## gaseous WCl5(thf), name: pentachloro(tetrahydrofuran)tungsten
r²SCAN-D4//ωB97X-D3(BJ) results
remark: not checked against measurements
vertical ionization energy: 7.65 eV
adiabatic ionization energy: 7.56 eV
vertical electron affinity: 2.54 eV
adiabatic electron affinity: 2.80 eV
anion vertical detachment energy: 2.95 eV

## HfO2 (space group Pca21), nitrogen dopant on an oxygen site (NO), at the O site with 3 Hf neighbors (average distance 2.10 Å), spin moment 1 μB in the 0 charge state and 0 μB in the -1 charge state, with the -1 charge state in a metastable structure
r2SCAN meta-GGA results
remark: such values missed their lab check
relaxation energy (charge 0, from the geometry of charge -1): 1.09 eV
Huang Rhys factor (charge 0, from the geometry of charge -1): 32
effective phonon energy (charge 0, along the 0/-1 configuration coordinate): 28 meV
relaxation energy (charge -1, from the geometry of charge 0): 1.14 eV
Huang Rhys factor (charge -1, from the geometry of charge 0): 32
effective phonon energy (charge -1, along the 0/-1 configuration coordinate): 30 meV

## amorphous InGaZnO_x (In/Ga/Zn molar ratio 2/1/2), O atom (bonded to 2 In and 1 Ga; to 1 In, 1 Ga and 1 Zn without the defect; 1.88 Å from the defect) at an O vacancy (charge +2; the missing O was bonded to 2 In and 1 Ga; nearest metals Ga at 2.0 Å, In at 2.2 Å, In at 2.5 Å, Ga at 3.3 Å and Zn at 3.6 Å)
HSE06 on r²SCAN geometries results
remark: such values missed their lab check; a learned potential made the glass; includes a lasting rearrangement of the glass
quadrupole coupling C_Q of ¹⁷O: 5.42 MHz

## H/Si(100)-(2×1) with one H at each end of every dimer, reaction Si-H* + SiH(NMe2)3 → Si-NMe2* + SiH2(NMe2)2 (ligand's swap with surface hydrogen), in-plane supercell area of 1.18 nm²
HSE06-D3(BJ)//r²SCAN+rVV10 with a ωB97M-V cluster correction results
remark: not checked against measurements
activation barrier (largest rise from a minimum to a saddle): 1.19 eV
transition-state energy (relative to the separated reactants): 0.55 eV
reverse barrier (largest rise from a minimum to a saddle): 0.85 eV
overall barrier (largest rise from any state to a later one, desorption included): 1.19 eV

## Sc-doped wurtzite ZnO with Sc on 8.33% of cation sites and charge-compensating vacancies on 4.17% of cation sites, σ = 0, monodomain, single SQS configuration, Zn42Sc4O48
r²SCAN+rVV10 results
remark: this method missed its lab check
piezoelectric constant d31: -9.8 pm/V
piezoelectric constant d15: -11.3 pm/V

## α-cristobalite SiO2(101) with a single-silanol surface concentration of 4.9 × 10¹⁴ cm⁻², reaction O-GaEt2* + H2O2 → O-GaEt(OOH)* + C2H6 (co-reactant's ligand exchange; following O-H* + GaEt3 → O-GaEt2* + C2H6; the grafted Ga is bonded to one O and one OH of the surface), in-plane supercell area of 1.63 nm²
rev-vdW-DF2//r²SCAN+rVV10 results
remark: not checked against measurements
reaction energy (from the separated reactants to the separated products): -0.83 eV
reaction energy (from the separated reactants to the separated products, at the best site found): -1.10 eV
reaction energy (from the separated reactants to the adsorbed products, before desorption): -0.90 eV
desorption energy of the gaseous product: 0.06 eV

## gaseous Mo(cod)(CO), name: carbonyl(1,5-cyclooctadiene)molybdenum
binary-encounter-Bethe (BEB) theory on G0W0 levels//ωB97X-D3(BJ) results
remark: not checked against measurements
peak total electron-impact ionization cross section: 33.2 Å²
electron energy at the peak of the ionization cross section: 70 eV

## hexagonal GaN, manganese dopant on a gallium site next to a nitrogen-site vacancy (MnGa–VN), charge 0, spin 5/2, about Cs symmetry, nucleus: Ga with 4 N at 1.92 to 1.97 Å, 3.25 Å from the atom with the most spin, mean of 2 alike
PBEsol on HSE06 geometries results
remark: the isotropic part lacks core polarization
isotropic ⁶⁹Ga hyperfine coupling a: 10.6 MHz
axial ⁶⁹Ga hyperfine coupling b (A∥ = a + 2b): 0.78 MHz